formula; symmetry; system; method; remark; energy of formation [eV/atom]
CdZnCl4; C2/m; sheet, 1 layer; RPBE+D3; doubtful: it includes the strain energy of another functional's geometry; -1.06
AlGa3O6; Cm; -; revPBE; doubtful: it includes the strain energy of another functional's geometry; -1.87
Cd5HgS3Se3; #6; -; PET-OMAD-S+D3(BJ) (machine-learned potential); -; -0.50
TiIn3O6; #146; -; MACE-MPA-0 (machine-learned potential); -; -2.01